Computed values

Within DFT (PBEsol), Al2CoNi [P4/mmm] is found to have a mean density of states in a window of roughly ±0.2 eV centred on EF of 0.549 states/eV per atom and an average electron speed at the Fermi level of 3.922 10⁵ m/s. A sheet of Sb2S3 [R-3m] (1 layer) was studied in DFT-LDA, where its conduction band minimum below the vacuum level equals 5.41 eV. Within DFT (PBE), rock-salt hafnium nitride is found to have a mean density of states in a window of roughly ±0.2 eV centred on EF of 0.302 states/eV per atom and an average electron speed at the Fermi level of 10.93 10⁵ m/s. Within DFT (PBEsol), Ga3In2N6Y [P31m] is found to have an electron effective mass m* of 0.15 m_0. Within HSE06@PBE, H-lanthanum borate (010) (7.7 Å thick film) is found to have a calculated electronic band gap of 6.10 eV. thortveitite-type magnesium pyroarsenate (110) (10.2 Å thick film) was studied in r²SCAN+rVV10, where its ionization potential equals 8.04 eV. Within MACE-MPA-0 (machine-learned potential), the (100) surface of WPtPd [Imm2] (5.5 Å film) is found to have a surface formation energy of 2.48 J/m2. Al5AsSb4 [R3m] was studied in DFT (PBEsol), where its atomic volume equals 28.0 Å³ per atom. Within r²SCAN+rVV10, NiPtRu2 (010) [C2/m] (6.7 Å thick film) is found to have a mean density of states in a window of roughly ±0.2 eV centred on EF of 1.644 states/eV per atom. Within DFT-LDA, GaN2Sc (11-20) [R-3m] (7.8 Å thick film) is found to have a conduction band minimum below the vacuum level of 3.52 eV. YNb2V4Sn6 [C222] was studied in SCAN (remark: doubtful: it includes the strain energy of another functional's geometry), where its mixing energy relative to YNb6Sn6 and YV6Sn6 in the P6/mmm structure equals 12.93 meV per atom. Within r2SCAN meta-GGA, Al12As8P3Sb [Cm] (remark: doubtful: it includes the strain energy of another functional's geometry) is found to have a ΔHf of -0.61 eV atom⁻¹. Within PBE+D3, the (11-20) surface of Ga2Al3As4Sb [R3m] (8.2 Å film) is found to have a conduction band minimum below the vacuum level of 3.99 eV. Within MACE-MPA-0 (machine-learned potential), the V_Al (q = 0) defect in β-nickel monoaluminide (32-atom supercell, Ni-rich conditions) is found to have an E_form of 1.08 eV. Within DFT (PBEsol), N substituting for O (site 2 of 3) in RhIr3O8 [Cmmm] (1 in 16) is found to have a unit-cell edge length a of 6.337 angstrom, a unit-cell parameter b of 6.351 angstrom, a lattice parameter c of 6.278 angstrom, a ⟨dNN⟩ (dopant site, 3-fold coordination) of 1.922 angstrom and a change in average atomic volume of 0.009 %. A sheet of PtSSe5Sn2 [Cm] (1 ML) was studied in HSE06 hybrid DFT (remark: doubtful), where its ionization potential equals 6.59 eV. Within r2SCAN meta-GGA, a sheet of V2Cl3Br3 is found to have a maximum local spin moment of 1.829 μB. Within revPBE, bcc niobium is found to have a mean density of states in a window of roughly ±0.2 eV centred on EF of 1.551 states/eV per atom and an average electron speed at the Fermi level of 5.503 10⁵ m/s. Within DFT (PBE), the As_P defect in IPPd8 [P-4] (1 out of 4) is found to have a ΔE_sub of 0.79 eV. Within PBE+D3(BJ), AgAsBiI (11-20) [R3m] (8.3 Å thick film) (remark: doubtful: it includes the strain energy of another functional's geometry) is found to have a surface formation energy of 0.50 J/m2. BiGa2In2P3 (010) [Cm] (10.2 Å thick film) was studied in DFT-LDA, where its ionization potential equals 4.88 eV. Within PBE+D3, InGa2Al2P5 [Imm2] is found to have an electron effective mass m* of 0.35 m_0. Within PBE+D3(BJ), the C_i (q = 0) defect in I6TiV [P-31m] (24-atom host supercell, chemical potentials taken from the elemental phases) is found to have an E_form of 3.02 eV. Within HSE06 hybrid DFT, GeSi3 [P3m1] is found to have a calculated minimum direct band gap of 1.381 eV.